Calculated properties

| Formula | Space group | Case | Theory | Result |
|---|---|---|---|---|
| YAgS2 | #12 | - | HISS+SOC | calculated energy band gap 3.5 eV |
| rock-salt ScSe | Fm-3m | (110) surface, 15.3 Å film | r2SCAN meta-GGA | vacuum work function 3.1 eV |